Computed values

When PtRh₂ScB (P4/mmm, tetragonal) is calculated with PET-OMat-S (machine-learned potential), the incompressibility is 195 GPa.
We ran PBEsol on Mo₅Lu (P4/mmm, tetragonal) (+1% uniaxial strain along [100], other dimensions held) and found that its softest optical mode frequency at q = 0 (negative if unstable) is 69.49 cm⁻¹.
We ran PBEsol on MoHfSi (Fmmm, orthorhombic) (remark: without LO-TO splitting) and found that its highest optical phonon frequency at Γ is 432 cm⁻¹.
When CdPb₂SeTe₂ (Imm2, orthorhombic) is calculated with r2SCAN (remark: doubtful: the gap is so narrow that the bands may be crossed or inverted), the calculated energy band gap is 0.02 eV.